[r2SCAN-D4//ωB97X-D3(BJ)] gas-phase ion-pair formation e⁻ + SiPhF3 → SiF3⁻ + Ph⁺ + e⁻ (remark: not checked against measurements): minimum energy thermochemically required for the reaction at 0 K = 10.44 eV
[r2SCAN-D4//ωB97X-D3(BJ)] the gas-phase ion-pair formation e⁻ + WO2(OiPr)2 → WO2(OiPr)⁻ + OiPr⁺ (rearranged) + e⁻ (remark: not checked against measurements): minimum energy thermochemically required for the reaction at 0 K = 8.59 eV
[B2GP-PLYP-D3(BJ)//ωB97X-D3(BJ)] gas-phase dissociative attachment (e + BCl(OH₂) → Cl + B(OH₂)⁻, anion made up of weakly associated fragments) (remark: not checked against measurements): minimum energy thermochemically required for the reaction at 0 K = -0.69 eV
[PBE0-D3(BJ)//ωB97X-D3(BJ)] gas-phase reaction e + PtCl(CO) → CO⁺ + PtCl + 2e (remark: not checked against measurements): minimum energy thermochemically required for the reaction at 0 K = 16.81 eV
[CCSD(T)//ωB97X-D3(BJ)] gas-phase dissociative electron attachment e⁻ + MoO(OMe)2 → MoO(OMe) + OCH3⁻ (remark: not checked against measurements; some of this molecule's thresholds have a large triples correction; a ground state's spin is unsure): minimum energy thermochemically required for the reaction at 0 K = 2.46 eV
[B2GP-PLYP-D3(BJ)//ωB97X-D3(BJ)] the gas-phase dissociative electron attachment e⁻ + MoEtCl → MoEt⁻ + Cl (remark: not checked against measurements; spin-contaminated): minimum energy thermochemically required for the reaction at 0 K = 4.01 eV
[PBE0-D3(BJ)//ωB97X-D3(BJ)] gas-phase DEA reaction TiF(OH)₃ + e⁻ → Ti(OH)₃⁻ + F (remark: not checked against measurements): minimum energy thermochemically required for the reaction at 0 K = 5.62 eV
[ωB97M-V//ωB97X-D3(BJ)] gas-phase dissociative electron attachment e⁻ + ZrCpMe2 → ZrCpMe⁻ + CH3 (remark: not checked against measurements; a ground state's spin is unsure): minimum energy thermochemically required for the reaction at 0 K = 2.68 eV
[PBE0-D3(BJ)//ωB97X-D3(BJ)] gas-phase dissociative electron attachment e⁻ + Ti(NMe2)4 → Ti(NMe2)3⁻ + NMe2 (remark: not checked against measurements; a ground state's spin is unsure): minimum energy thermochemically required for the reaction at 0 K = 3.18 eV
[ωB97M-V//ωB97X-D3(BJ)] gas-phase electron–CF₃CH₂CHF₂ collision process yielding the CF₃CH₂CHF⁺ fragment ion, a neutral F atom and 2 free electrons, parent molecule: 1,1,1,3,3-pentafluoropropane: minimum energy thermochemically required for the reaction at 0 K = 13.50 eV
[r2SCAN-D4//ωB97X-D3(BJ)] gas-phase DEA reaction H₂O + e⁻ → OH⁻ + H (remark: not checked against measurements): minimum energy thermochemically required for the reaction at 0 K = 3.25 eV
[r2SCAN-D4//ωB97X-D3(BJ)] the gas-phase dissociative electron attachment e⁻ + Cu(PH3) → Cu⁻ + PH3 (remark: not checked against measurements): minimum energy thermochemically required for the reaction at 0 K = -0.48 eV
[r2SCAN-D4//ωB97X-D3(BJ)] the gas-phase dissociative electron attachment e⁻ + SiHFClBr → SiHFBr⁻ + Cl (remark: not checked against measurements): minimum energy thermochemically required for the reaction at 0 K = 2.71 eV
[CCSD(T)//ωB97X-D3(BJ)] formation of the ZrI⁺/Cl⁻ ion pair in electron collisions with free ZrClI molecules (remark: not checked against measurements): minimum energy thermochemically required for the reaction at 0 K = 8.27 eV
[B2GP-PLYP-D3(BJ)//ωB97X-D3(BJ)] gas-phase dissociative ionization e⁻ + Rh(hfac) → Rh⁺ + hfac + 2 e⁻, hfac: hexafluoroacetylacetonato (remark: not checked against measurements; a ground state's spin is unsure; an atom's spin-orbit lowering may be too small): minimum energy thermochemically required for the reaction at 0 K = 11.28 eV
[ωB97M-V//ωB97X-D3(BJ)] process RuO₃F(g) + e⁻ → RuO₂F(g) + O⁺(g) + 2e⁻ (remark: not checked against measurements): minimum energy thermochemically required for the reaction at 0 K = 16.65 eV
[r2SCAN-D4//ωB97X-D3(BJ)] dissociative electron ionisation of isolated HfCl₃(NC₄H₈) (products: HfCl₃, rearranged NC₄H₈⁺, 2 e⁻), ligand: pyrrolidino (remark: not checked against measurements): minimum energy thermochemically required for the reaction at 0 K = 9.38 eV
[ωB97M-V//ωB97X-D3(BJ)] gas-phase dissociative ionization e⁻ + TiCl4(NMe3) → TiCl4⁺ + NMe3 + 2 e⁻ (remark: not checked against measurements): minimum energy thermochemically required for the reaction at 0 K = 12.04 eV
[B2GP-PLYP-D3(BJ)//ωB97X-D3(BJ)] EI fragmentation pathway TaS + e⁻ → Ta⁺ + S + 2e⁻ (gas phase) (remark: not checked against measurements; a ground state's spin is unsure; an atom's spin-orbit lowering may be too small): minimum energy thermochemically required for the reaction at 0 K = 13.18 eV
[r2SCAN-D4//ωB97X-D3(BJ)] the gas-phase dissociative electron attachment e⁻ + triaz → (CH3)2CHNN⁻ (as loosely held pieces) + NiPr, parent molecule: the neutral radical of the 1,3-diisopropyltriazenido ligand (remark: not checked against measurements): minimum energy thermochemically required for the reaction at 0 K = 1.23 eV
[CCSD(T)//ωB97X-D3(BJ)] electron-impact polar dissociation of Ge(OH) gas to OH⁻ + Ge⁺ (remark: not checked against measurements): minimum energy thermochemically required for the reaction at 0 K = 10.22 eV
[r2SCAN-D4//ωB97X-D3(BJ)] process TeI₂(g) + e⁻ → TeI(g) + I⁺(g) + 2e⁻ (remark: not checked against measurements): minimum energy thermochemically required for the reaction at 0 K = 11.89 eV
[PBE0-D3(BJ)//ωB97X-D3(BJ)] gas-phase dissociative electron attachment e⁻ + SiMe(OEt) → Si(OEt)⁻ + CH3 (remark: not checked against measurements): minimum energy thermochemically required for the reaction at 0 K = 2.51 eV
[B2GP-PLYP-D3(BJ)//ωB97X-D3(BJ)] gas-phase electron–MgF(OH) collision process yielding the Mg(OH)⁺ fragment ion, a neutral F atom and 2 free electrons (remark: not checked against measurements): minimum energy thermochemically required for the reaction at 0 K = 13.44 eV